Computed values

PBEsol predicts that Sn substituting for Al (2-fold site) in BaNi2Al9 (P6/mmm) (1 in 18) has a ΔE<sub>sub</sub> of 1.07 eV.
HSE06 predicts that zinc on the magnesium site (site 1 of 2) in ordered Mg<sub>0.5</sub>Hg<sub>0.5</sub>S (P1) (1 in 8) has a ΔE<sub>sub</sub> of 1.25 eV.
r²SCAN+SOC predicts that zinc on the gold site in HfAu<sub>2</sub>Al (Fm-3m) (1 in 16) (remark: doubtful) has a ΔE<sub>sub</sub> of 0.87 eV.
r2SCAN gives N substituting for As (site 7 of 8) in In2GaBAs4 (Pm) (1 in 16) a ΔE<sub>sub</sub> of 1.18 eV.
PBEsol gives Zn substituting for Al in CaGa3Al (I4mm) (1 in 9) a ΔE<sub>sub</sub> of -0.26 eV.
r2SCAN gives indium on the zinc site (site 1 of 2) in Zn<sub>2</sub>SnGeN<sub>4</sub> (I-4) (1 in 8) a ΔE<sub>sub</sub> of 1.48 eV.
r2SCAN predicts that Ga substituting for In in YSc2InN4 (Pmmm) (1 in 4) has a ΔE<sub>sub</sub> of -0.21 eV.
r²SCAN+SOC gives gold on the platinum site (site 2 of 4) in Hf<sub>2</sub>Pt<sub>9</sub>Zn (P4/mmm) (1 in 18) (remark: doubtful: it includes the strain energy of another functional's geometry) a ΔE<sub>sub</sub> of 0.69 eV.
HSE06 predicts that manganese on the copper site in Hf<sub>3</sub>Cu<sub>2</sub>Al<sub>7</sub> (C2/m) (1 in 6) has a ΔE<sub>sub</sub> of 1.69 eV.
HSE06 predicts that Re substituting for Ti in tetragonal SrTiO3 (I4/mcm) (1 in 8) has a ΔE<sub>sub</sub> of 5.57 eV.
rVV10 predicts that Mn substituting for Sb (3-fold site) in Sb2AsS2 (C2/m) (1 in 12) has a ΔE<sub>sub</sub> of 0.87 eV.
HSE06 predicts that bismuth on the tin site in Cu<sub>2</sub>Sn (P4/nmm) (1 in 8) (remark: doubtful) has a ΔE<sub>sub</sub> of 0.29 eV.
r²SCAN+D3(BJ)-ATM gives tin on the antimony site in chalcopyrite ZnGeSb<sub>2</sub> (I-42d) (1 in 16) a ΔE<sub>sub</sub> of 0.53 eV.
PET-OMAD-S+D3(BJ) (machine-learned potential) gives Ag substituting for Hg (site 2 of 4) in Cd3Hg4Te7 (Cm) (1 in 8) a ΔE<sub>sub</sub> of 0.57 eV.
r2SCAN predicts that P substituting for O in BNbO4 (F-43m) (1 in 16) has a ΔE<sub>sub</sub> of 5.82 eV.
LDA gives mercury on the aluminum site in SrGaAlS<sub>4</sub> (P4/nbm) (1 in 4) (remark: doubtful: it includes the strain energy of another functional's geometry) a ΔE<sub>sub</sub> of 4.22 eV.